First-principles data

Formula & Space group & System & Method & Result \\
\hline
TcLa$_2$O$_4$ & I4/mmm & element: O & r²SCAN+rVV10 & mean binding energy of oxygen atoms occupying interstitial voids 2.34 eV atom⁻¹; volume expansion upon O insertion 14.9 %; E$_{hull}$ of the O-filled phase (that phase excluded from the hull) 40 meV atom⁻¹ \\
Ba2CoInO5 & Imma & element: O & r²SCAN+U & mean binding energy of oxygen atoms occupying interstitial voids -0.17 eV atom⁻¹; volume expansion upon O insertion -0.2 %; inserted O per f.u. 0.5 \\